crystal, symmetry, case, theory, PBE0 band gap with 22% exact exchange [eV]
Lu2MgTiO6, P21/c, share: 22, PBE0 with 22% exact exchange, 5.47